First-principles data

KTlPdClBr3 [Pm]
functional: SCAN+rVV10
E_f: -1.20 eV/atom

As2 Cu1 Sn1 [No. 122]
functional: MACE-MPA-0 (machine-learned potential)
E_f: -0.03 eV/atom

TiCoGe [P63/mmc]
functional: BEEF-vdW
E_f: -0.51 eV/atom

Cu2CoIrS4 [Pm]
functional: N12
E_f: -0.25 eV/atom

CaYPt2 [P4/mmm]
functional: OFR2
E_f: -1.07 eV/atom

Cd3 Fe1 Ir2 [No. 123]
functional: PBEsol
remark: not the ground state
E_f: 0.36 eV/atom

RbKCl2 [Fm-3m]
functional: RPA@r2SCAN
E_f: -2.20 eV/atom

Li1 Lu1 S2 [No. 141]
functional: PBEsol
E_f: -1.88 eV/atom

MgHfIrIn [F-43m]
functional: r2SCAN
E_f: -0.44 eV/atom

CaAgAsO4 [Cmcm]
functional: LDA
remark: doubtful: it includes the strain energy of another functional's geometry
E_f: -1.93 eV/atom

B3 N2 P1 [No. 155]
functional: TPSS
remark: doubtful: it includes the strain energy of another functional's geometry
E_f: -0.61 eV/atom

AgInSiSe4 [I-4]
functional: r2SCAN
E_f: -0.54 eV/atom